Computed values

We ran r2SCAN on antiperovskite Ni$_3$ZnC and found that its ε$_d$ of occupied Ni states is -2.14 eV.